First-principles data

Crystal & System & Theory & Remark & Result \\
\hline
adsorbed SiCl$_2$ on amorphous SiO$_2$ at an OH coverage of 4.1 groups per nm² & undissociated, 0.69 molecules/nm² & RPBE-D3//r2SCAN+rVV10 & the same calculation in r2SCAN+rVV10 missed its lab check; one small patch, and a learned potential made the glass; the surface is metastable, as it has a lower form; at best metastable, as a reacted form is lower in r2SCAN+rVV10 & adsorption energy (negative if bound) -0.77 eV \\
atomic H adsorbed on Si(111), with one OH on each top Si atom & adsorbate density 0.87 nm^-2 & r2SCAN+rVV10 & not checked against measurements; an idealized termination; a bond of the surface opens & adsorption energy (negative if bound) -1.16 eV; adsorption energy (against half a free H2 molecule) 1.18 eV \\
HI/Mo(111) & - & RPBE//rev-vdW-DF2 & the same calculation in rev-vdW-DF2 missed its lab check & adsorption energy (negative if bound) -0.19 eV \\
Ta(NtBu)(NEt2)3 adsorbed on bare α-Al2O3(0001) & undissociated, 0.73 molecules/nm² & HSE06-D3//r2SCAN+rVV10 & not checked against measurements; partly dissociated, with a bond stretched by over 18% & adsorption energy (negative if bound) -4.41 eV \\
acetylacetone (enol) adsorbed on amorphous HfO2 with 6.7 F per nm² & undissociated, 0.84 molecules/nm² & RPBE-D3//r2SCAN+rVV10 & not checked against measurements; one small patch, and a learned potential made the glass; the surface is metastable, as it has a lower form & adsorption energy (negative if bound) -1.34 eV \\
MeSH adsorbed on Ru(0001), with a quarter layer of O in hcp hollows (2×2) & undissociated, 0.99 molecules/nm² & rev-vdW-DF2 & not checked against measurements & adsorption energy (negative if bound) -1.50 eV \\